Computed values

ordered AlAs0.5Sb0.5(11-20) slab in R3m, No. 160, slab thickness = 6.3 Å
functional: MACE-MPA-0 (machine-learned potential)
surface energy: 0.52 J m⁻²

orthorhombic LaTaO4(010) slab, slab thickness = 22.0 Å
functional: DFT (PBE)
remark: doubtful: it includes the strain energy of another functional's geometry
surface energy: 0.77 J m⁻²

ordered Hf0.5Zr0.5H2(010) slab in C2/m, No. 12, slab thickness = 3.5 Å
functional: DFT-LDA
remark: doubtful: it includes the strain energy of another functional's geometry
surface energy: 1.92 J m⁻²

LaIrP(110) slab in I41md, No. 109, slab thickness = 7.3 Å
functional: DFT (PBE)
remark: doubtful: it includes the strain energy of another functional's geometry
surface energy: 1.20 J m⁻²

GeC5(11-20) slab in P3m1, No. 156, slab thickness = 5.5 Å
functional: r2SCAN meta-GGA
surface energy: -1.24 J m⁻²

ordered Ba0.5Sr0.5O(110) slab in P4/mmm, No. 123, slab thickness = 8.0 Å
functional: MACE-MPA-0 (machine-learned potential)
surface energy: 0.36 J m⁻²

CuPt-ordered InGaSb2 in R3m, (11-20) surface, 9.1 Å film
functional: DFT-LDA
remark: doubtful: it includes the strain energy of another functional's geometry
surface energy: 0.56 J m⁻²

SiO2(110) slab in I-4, No. 82, slab thickness = 18.8 Å
functional: PBE+D3
remark: doubtful: it includes the strain energy of another functional's geometry
surface energy: 1.73 J m⁻²
lab value: SiO2 (phase not stated): mean surface energy 0.287 J/m² (surface free energy in vacuo)

ZrTi5N6(100) slab in C2/m, No. 12, slab thickness = 12.8 Å
functional: DFT (PBEsol)
surface energy: 1.74 J m⁻²

PtPdTe4(010) slab in P21/c, No. 14, slab thickness = 13.5 Å
functional: DFT (PBE)
remark: doubtful: it includes the strain energy of another functional's geometry
surface energy: 0.18 J m⁻²

ordered Sc0.5Al0.5N(11-20) slab in R-3m, No. 166, slab thickness = 4.5 Å
functional: BLYP
remark: doubtful: it includes the strain energy of another functional's geometry
surface energy: 2.62 J m⁻²

Co3Ag(100) slab in Pmmn, No. 59, slab thickness = 4.1 Å
functional: DFT (PBEsol)
surface energy: 1.78 J m⁻²